Calculations on Ca2TiSnO6 [P4/mmm] with rigid-ion Morse (force field) yield a volume of 12 Å³ per atom.

With LDA, we obtain for Zn2STe [P-4m2] (-2.25% biaxial strain in the (110) plane) a mean electron effective mass of 0.10 electron masses.

Calculations on rhombohedral Ga2SeS [R3m] with PET-OMAD-S+D3(BJ) (machine-learned potential) yield a volume of 21 Å³ per atom.

With LDA, we obtain for tetragonal MgZnO2 [P-4m2] (+1% biaxial strain in the (001) plane) an energy relative to the unstrained cell of 0.658 meV/atom and a mean in-plane stress, positive in tension of 0.954 GPa.

With vdW-DF2, we obtain for Mg3Ag4In [R-3m] (-0.5% biaxial strain in the (0001) plane) a volume of 20 Å³ per atom.

Calculations on a 2D slab of InGaSeTe (+1.2% biaxial strain in its plane) with AM05 (remark: doubtful) yield an ionization potential of 5.1 eV.

With EAM (force field), we obtain for Co2PtNi [Cmmm] (remark: without LO-TO splitting) a highest zone-center phonon frequency of 285 cm⁻¹.

Calculations on trigonal ScGaN2 [P3m1] (+1.8% shear strain between [11-20] and [0001]) with PBEsol yield a mean electron effective mass of 0.26 electron masses.

With r2SCAN, we obtain for tetragonal MnFe3Pd2Pt2 [P4mm] a net magnetic moment of 1.9 μB per atom.

With SevenNet-0 (machine-learned potential), we obtain for monoclinic Fe2CoPd2Ni3 [C2/m] (remark: without LO-TO splitting) a highest zone-center phonon frequency of 259 cm⁻¹.

With PBE, we obtain for orthorhombic CoNiGe2 [Pmc2_1] (-2% biaxial strain in the (100) plane) a longest distance from Ni to its first shell of neighbours of 2.888 Å and a strain normal to the (100) plane of 2.760 %.

With Stillinger-Weber (force field), we obtain for trigonal Hg2SSe [P3m1] (+2.4% biaxial strain in the (0001) plane, other dimensions held) (remark: without LO-TO splitting) a highest zone-center phonon frequency of 323 cm⁻¹.

With GW (G0W0 from PBE), we obtain for trigonal InGaAlN3 [P3m1] (+2.4% uniaxial strain along [0001]) a calculated smallest direct gap of 1.452 eV.

With r2SCAN, we obtain for orthorhombic Al8P3As5 [Amm2] a density of 3.234 g/cm³, a mean distance to the nearest neighbour of 2.405 Å, a lattice constant a of 3.959 Å, a lattice constant b of 15.83 Å, a lattice constant c of 11.20 Å and a mean distance from the Al site to its 4 nearest neighbours of 2.425 Å.

Calculations on rhombohedral Ni3Cu3Sn2 [R3m] with PBEsol yield a density of states within about 0.2 eV of the Fermi level of 0.480 states/eV per atom.

Calculations on Lu2Si2O7 [C2/m] (+2% biaxial strain in the (010) plane, other dimensions held) with MACE-MPA-0 (machine-learned potential) yield an energy relative to the unstrained cell of 11.14 meV/atom and a mean in-plane stress, positive in tension of 6.743 GPa.